4H-silicon carbide, Cl replacing C (ClC), 4H structure, h site of the C sublattice, charge-neutral, 1 unpaired spin, 1×10²⁰ defects per cm³ by HSE06 (partly with r2SCAN force constants) + T-matrix and Boltzmann transport (remark: the same calculation in r2SCAN missed its lab check; leaves out scattering by the defect's spin or reorientation; from a small supercell, whose images affect the defect strongly) → average rate of phonon scattering by defects at 2 THz 0.19 ns⁻¹, average rate of phonon scattering by defects at 3 THz 1.3 ns⁻¹, average rate of phonon scattering by defects at 4 THz 5.6 ns⁻¹, average rate of phonon scattering by defects at 6 THz 120 ns⁻¹, average rate of phonon scattering by defects at 8 THz 170 ns⁻¹, average rate of phonon scattering by defects at 12 THz 110 ns⁻¹